Computed values

crystal & symmetry & case & theory & remark & result \\
\hline
monoclinic zirconia & P2$_1$/c & complex formed by O-site C and a vacant O site, charge +1, spin 1/2, on the O site with 4 Zr at a mean 2.21 Å and the O site with 3 Zr at a mean 2.09 Å, about C1 symmetry, nucleus: Zr with 6 O at 2.06 to 2.32 Å and 1 C at 2.39 Å, 2.39 Å from the atom with the most spin & r2SCAN on HSE06 geometries & this charge is never the stable one; the sign means little, as η is near 1 & C$_Q$(⁹¹Zr) 26.6 MHz \\
monoclinic ordered Hf$_{0.5}$Zr$_{0.5}$O$_2$ & Pc & vacant Hf site, polar orthorhombic phase, Hf and Zr in alternate (001) planes, charge -3, spin 1/2, about C1 symmetry, nucleus: Zr with 7 O at 2.03 to 2.31 Å, 4.14 Å from the atom with the most spin & PBEsol on HSE06 geometries & this charge is never the stable one & C$_Q$(⁹¹Zr) 24.3 MHz; spin-up minus spin-down electron count in the atom's Voronoi cell 0.009 electrons \\
zircon-type ZrSiO$_4$ & - & vacant Zr site, charge -3, spin 1/2, about Cs symmetry, nucleus: Zr with 8 O at 1.97 to 2.38 Å, 2.37 Å from the atom with the most spin & r2SCAN on HSE06 geometries & this charge is never the stable one; the state is in doubt & C$_Q$(⁹¹Zr) -43.4 MHz; spin-up minus spin-down electron count in the atom's Voronoi cell -0.010 electrons \\